Calculations on Ti6CoS2 in P-62m (+5.4% shear strain between [0001] and [1-100]) with DFT (r2SCAN) yield a mean nearest-neighbor separation of 2.456 Å, a shortest Co–neighbor distance in the first coordination shell of 2.319 Å and a maximum first-shell bond length around cobalt of 2.428 Å.
With hybrid DFT (HSE06), we obtain for 6H-SiC in P63mc (+1.5% shear strain between [1-100] and [11-20]) a mean nearest-neighbor separation of 1.876 Å, a shortest C–neighbor distance in the first coordination shell of 1.875 Å and a maximum first-shell bond length around carbon of 1.889 Å.
With DFT (r2SCAN), we obtain for CuB2GeO6 in R-3 (on the lattice of CdB2GeO6) a mean nearest-neighbor separation of 1.534 Å and an average of the 6 shortest interatomic distances from the Cu site of 2.250 Å.
Calculations on WP2 in C2/m (+1.12% shear strain between [010] and [100]) with DFT (r2SCAN) yield a mean nearest-neighbor separation of 2.380 Å, a shortest P–neighbor distance in the first coordination shell of 2.183 Å and a maximum first-shell bond length around phosphorus of 2.759 Å.